GeSb4S7 [P-3m1], neutral S vacancy (site 1 of 4), 36-atom host supercell; HSE06; computed largest gap near E_F: 0.907 eV; computed HOMO-LUMO gap: 0.907 eV